DFT results

K2CdThTe4 (No. 10); DFT-PBEsol; polycrystalline transverse sound velocity 1.396 km s⁻¹; elastic Debye temperature θ_D 142.1 K
MoP (Cmcm); RPA@r²SCAN; ΔH_f -0.34 eV per atom